Si on Zn's site with added H near the interface of amorphous Al2O3 on amorphous InGaZn4O7, 2.6 Å into the amorphous InGaZn4O7 from interface 1; TASK (remark: one site in one model; the glass itself may hold the carrier; includes a wider rearrangement of the stack; the same calculation in HSE06 missed its lab check); transition level above valence band of amorphous InGaZn4O7 (+3/+1) 2.05 eV
oxygen vacancy with 2 incorporated hydrogen atoms near the interface of amorphous HfO2 on amorphous InGaZn4O7, 1.8 Å from interface 1 on the amorphous HfO2 side; TASK (remark: one site in one model; one charge is only metastable; the same calculation in HSE06 missed its lab check); transition level above valence band of amorphous InGaZn4O7 (+2/0) 2.52 eV